Al3Sn (space group #221) / vdW-DF2 / density of states N(E) averaged over approximately EF ± 0.2 eV 0.449 states/eV per atom